First-principles data

## amorphous In-Ga oxide (In:Ga = 1:1), O atom (neighbours Ga at 1.90 Å (which has 4 O), Ga at 1.92 Å (5 O), In at 2.07 Å (5 O)), defect-free, quenched sample 1, 1 eV broadening, energy scale calibrated to ZnO's measured peak
r2SCAN with half a core hole results
remark: not checked against measurements; a learned potential made the glass
O K-edge σ_abs at peak 1 of 4: 1.00 Mb
σ_abs at O K-edge peak 2 of 4: 0.99 Mb
absolute height of the 3rd of 4 oxygen K-edge absorption peaks: 0.93 Mb
peak absorption cross section σ_peak at the oxygen K edge (4th peak out of 4): 0.51 Mb

## amorphous InGaZnO4 of low density (5.53 g/cm³), O atom (neighbours Zn at 1.95 Å (which has 4 O), Zn at 1.95 Å (4 O), Zn at 2.02 Å (4 O), Zn at 2.04 Å (4 O); 3.45 Å from the defect) at an O vacancy (charge 0; the missing O was bonded to 1 In, 1 Ga and 1 Zn; nearest metals Zn at 1.4 Å, Ga at 1.7 Å, In at 1.9 Å, Zn at 2.8 Å and Zn at 3.4 Å), 1 eV broadening, energy scale calibrated to ZnO's measured peak
LAK with a full core hole on r2SCAN geometries results
remark: not checked against measurements; a learned potential made the glass
O K-edge σ_abs at peak 1 of 4: 1.06 Mb
σ_abs at O K-edge peak 2 of 4: 1.04 Mb
absolute height of the 3rd of 4 oxygen K-edge absorption peaks: 0.60 Mb
peak absorption cross section σ_peak at the oxygen K edge (4th peak out of 4): 0.46 Mb

## amorphous phase of In-Ga-Zn-O with 10:1:1 cation stoichiometry, O atom (neighbours Ga at 2.05 Å (which has 6 O), In at 2.13 Å (6 O), In at 2.15 Å (5 O), In at 2.19 Å (6 O)), quenched, defect-free, sample ID 3, 1 eV broadening applied, energy calibrant: measured ZnO peak
LAK with a full core hole on r2SCAN geometries results
remark: not checked against measurements; a learned potential made the glass
O K-edge σ_abs at peak 1 of 3: 0.99 Mb
σ_abs at O K-edge peak 2 of 3: 0.75 Mb
absolute height of the 3rd of 3 oxygen K-edge absorption peaks: 0.75 Mb

## amorphous InGaO_x (In/Ga = 3/1), O atom (of a hydroxyl; neighbours In at 2.13 Å (which has 6 O), Ga at 2.20 Å (5 O), In at 2.25 Å (5 O); H at 0.972 Å; 0.97 Å from the defect) at interstitial H (charge +1; as a hydroxyl; nearest metals In at 2.8 Å, Ga at 2.9 Å, In at 2.9 Å, In at 3.1 Å and In at 3.1 Å), 1 eV smearing, energy calibration from the experimental ZnO peak position
r2SCAN with a full core hole results
remark: not checked against measurements; a learned potential made the glass; includes a lasting rearrangement of the glass
O K-edge σ_abs at peak 1 of 3: 1.65 Mb
σ_abs at O K-edge peak 2 of 3: 0.88 Mb
absolute height of the 3rd of 3 oxygen K-edge absorption peaks: 0.66 Mb

## amorphous phase of In-Ga-Zn-O with 1:3:2 cation stoichiometry, O atom (neighbours Ga at 1.78 Å (which has 4 O), Zn at 1.87 Å (4 O), Zn at 1.96 Å (4 O)), quenched, defect-free, sample ID 3, 1 eV broadening applied, energy calibrant: measured ZnO peak
LAK with a full core hole on r2SCAN geometries results
remark: not checked against measurements; a learned potential made the glass
O K-edge σ_abs at peak 1 of 3: 0.76 Mb
σ_abs at O K-edge peak 2 of 3: 1.02 Mb
absolute height of the 3rd of 3 oxygen K-edge absorption peaks: 0.62 Mb

## amorphous phase of In-Ga-Zn-O with 5:1:3 cation stoichiometry, O atom (of a hydroxyl; neighbours In at 2.18 Å (which has 6 O), In at 2.19 Å (6 O), In at 2.27 Å (5 O); H at 0.984 Å; 0.98 Å from the defect) at interstitial H (charge +1; as a hydroxyl; nearest metals In at 2.3 Å, In at 2.5 Å, In at 2.6 Å, Ga at 2.6 Å and In at 3.2 Å), 1 eV smearing, energy calibration from the experimental ZnO peak position
LAK with a full core hole on r2SCAN geometries results
remark: not checked against measurements; a learned potential made the glass
O K-edge σ_abs at peak 1 of 2: 1.54 Mb
σ_abs at O K-edge peak 2 of 2: 0.94 Mb

## amorphous phase of In-Ga-Zn-O with 1:3:6 cation stoichiometry, O atom (neighbours Zn at 1.88 Å (which has 4 O), Zn at 1.99 Å (4 O), Zn at 2.03 Å (4 O), Zn at 2.09 Å (4 O); 3.8 Å from the defect) at an O vacancy (charge 0; the missing O was bonded to 2 Ga and 2 Zn; nearest metals Ga at 1.4 Å, Ga at 1.6 Å, Zn at 2.1 Å, Zn at 2.5 Å and Zn at 3.3 Å), 1 eV smearing, energy calibration from the experimental ZnO peak position
r2SCAN with half a core hole results
remark: not checked against measurements; a learned potential made the glass
O K-edge σ_abs at peak 1 of 2: 1.12 Mb
σ_abs at O K-edge peak 2 of 2: 0.63 Mb

## amorphous phase of In-Ga-Zn-O with 5:1:6 cation stoichiometry, mean spectrum of 8 random O atoms, quenched, defect-free, sample ID 2, 1 eV broadening applied, energy calibrant: measured ZnO peak
r2SCAN with a full core hole results
remark: not checked against measurements; a learned potential made the glass
O K-edge σ_abs at peak 1 of 2: 0.93 Mb
σ_abs at O K-edge peak 2 of 2: 0.70 Mb

## amorphous phase of In-Ga-Zn-O with 1:1:4 cation stoichiometry, O atom (neighbours Ga at 1.86 Å (which has 4 O), Ga at 1.87 Å (4 O), Zn at 1.89 Å (4 O)), quenched, defect-free, sample ID 3, 1 eV broadening applied, energy calibrant: measured ZnO peak
LAK with a full core hole on r2SCAN geometries results
remark: not checked against measurements; a learned potential made the glass
O K-edge σ_abs at peak 1 of 2: 1.30 Mb
σ_abs at O K-edge peak 2 of 2: 0.41 Mb

## amorphous In-Ga-Zn oxide (In:Ga:Zn = 1:1:2), O atom (neighbours Ga at 1.86 Å (which has 4 O), Zn at 2.09 Å (3 O), In at 2.12 Å (6 O), Zn at 2.13 Å (4 O); 3.5 Å from the defect) at an O vacancy (charge 0; the missing O was bonded to 3 In and 1 Zn; nearest metals In at 1.8 Å, Zn at 1.8 Å, In at 2.2 Å, In at 2.9 Å and Zn at 3.7 Å), 1 eV broadening, energy scale calibrated to ZnO's measured peak
LAK with a full core hole on r2SCAN geometries results
remark: not checked against measurements; a learned potential made the glass
O K-edge σ_abs at peak 1 of 2: 1.13 Mb
σ_abs at O K-edge peak 2 of 2: 1.03 Mb

## amorphous phase of In-Ga-Zn-O with 2:1:1 cation stoichiometry, O atom (neighbours Ga at 1.92 Å (which has 4 O), In at 2.11 Å (5 O), In at 2.25 Å (6 O), In at 2.45 Å (5 O)), quenched, defect-free, sample ID 3, 1 eV broadening applied, energy calibrant: measured ZnO peak
r2SCAN with half a core hole results
remark: not checked against measurements; a learned potential made the glass
O K-edge σ_abs at peak 1 of 4: 1.23 Mb
σ_abs at O K-edge peak 2 of 4: 1.02 Mb
absolute height of the 3rd of 4 oxygen K-edge absorption peaks: 0.81 Mb
peak absorption cross section σ_peak at the oxygen K edge (4th peak out of 4): 0.63 Mb

## amorphous phase of In-Ga-Zn-O with 3:1:2 cation stoichiometry, O atom (neighbours Zn at 1.94 Å (which has 5 O), In at 2.12 Å (5 O), In at 2.31 Å (6 O), In at 2.33 Å (6 O)), quenched, defect-free, sample ID 1, 1 eV broadening applied, energy calibrant: measured ZnO peak
r2SCAN with a full core hole results
remark: not checked against measurements; a learned potential made the glass
O K-edge σ_abs at peak 1 of 2: 1.08 Mb
σ_abs at O K-edge peak 2 of 2: 0.82 Mb

## amorphous InZnO_x (In/Zn = 1/3), O atom (neighbours Zn at 1.87 Å (which has 4 O), Zn at 1.96 Å (4 O), In at 2.03 Å (5 O)), quenched, defect-free, sample ID 3, 1 eV broadening applied, energy calibrant: measured ZnO peak
LAK with a full core hole on r2SCAN geometries results
remark: not checked against measurements; a learned potential made the glass
O K-edge σ_abs at peak 1 of 3: 0.78 Mb
σ_abs at O K-edge peak 2 of 3: 0.70 Mb
absolute height of the 3rd of 3 oxygen K-edge absorption peaks: 0.49 Mb

## amorphous In-Ga-Zn oxide (In:Ga:Zn = 4:2:3), O atom (neighbours Ga at 1.85 Å (which has 4 O), Ga at 1.85 Å (4 O), In at 2.21 Å (6 O)), defect-free, quenched sample 2, 1 eV broadening, energy scale calibrated to ZnO's measured peak
r2SCAN with a full core hole results
remark: not checked against measurements; a learned potential made the glass
O K-edge σ_abs at peak 1 of 3: 1.03 Mb
σ_abs at O K-edge peak 2 of 3: 1.00 Mb
absolute height of the 3rd of 3 oxygen K-edge absorption peaks: 0.35 Mb

## amorphous Ga2O3, O atom (neighbours Ga at 1.78 Å (which has 4 O), Ga at 1.78 Å (4 O); 3.63 Å from the defect) at an O vacancy (charge 0; the missing O was bonded to 3 Ga; nearest metals Ga at 1.3 Å, Ga at 1.7 Å, Ga at 2.4 Å, Ga at 3.3 Å and Ga at 3.7 Å), 1 eV broadening, energy scale calibrated to ZnO's measured peak
r2SCAN with a full core hole results
remark: not checked against measurements; a learned potential made the glass
O K-edge σ_abs at peak 1 of 4: 0.91 Mb
σ_abs at O K-edge peak 2 of 4: 0.82 Mb
absolute height of the 3rd of 4 oxygen K-edge absorption peaks: 0.65 Mb
peak absorption cross section σ_peak at the oxygen K edge (4th peak out of 4): 0.55 Mb

## amorphous phase of In-Ga-Zn-O with 2:1:2 cation stoichiometry, O atom (of a hydroxyl; neighbours Zn at 2.03 Å (which has 5 O), Zn at 2.10 Å (4 O), In at 2.23 Å (5 O); H at 0.976 Å; 0.98 Å from the defect) at interstitial H (charge +1; as a hydroxyl; nearest metals Zn at 2.5 Å, Zn at 2.6 Å, In at 2.8 Å, Zn at 2.9 Å and Zn at 3.0 Å), 1 eV smearing, energy calibration from the experimental ZnO peak position
r2SCAN with a full core hole results
remark: not checked against measurements; a learned potential made the glass
O K-edge σ_abs at peak 1 of 3: 1.32 Mb
σ_abs at O K-edge peak 2 of 3: 1.16 Mb
absolute height of the 3rd of 3 oxygen K-edge absorption peaks: 0.38 Mb